First-principles data

## rhombohedral Sb$_2$Se$_3$ (No. 166)
RPBE results
theoretical band gap: 0.00 eV
measured: Sb2Se3 (orthorhombic, Pnma): band gap 1.2 eV